Computed values

Q: What does PBEsol give for TiO2 in its rutile form ((001) film at +0.5% biaxial strain, space group I212121, the ideal rutile cell's axes a ≤ b, single domain at 0 K and fixed strain) (remark: the same calculation in r2SCAN+rVV10 missed its lab check; its symmetry isn't settled; undoped rutile TiO2 comes out much too soft)?
A: The orientationally averaged static dielectric constant is 380, the out-of-plane static dielectric constant is 690, the static k-value in the a direction is 228, the b-axis static k value is 228 and the static k value in the c direction is 690.